compound, case, functional, remark, quadrupole coupling C_Q of ¹⁷O [MHz], field-gradient asymmetry η
amorphous InGaZnO4 of low density (4.75 g/cm³), "O atom (bonded to 1 In and 3 Zn; 3.11 Å from the defect) at an O vacancy holding two H (charge +2; as one H on metal and a hydroxyl; the missing O was bonded to 1 Ga and 2 Zn; nearest metals Ga at 1.8 Å, Zn at 2.5 Å, Zn at 2.8 Å, In at 3.1 Å and Ga at 3.7 Å)", r2SCAN meta-GGA, such values missed their lab check; a learned potential made the glass, -2.32, 0.55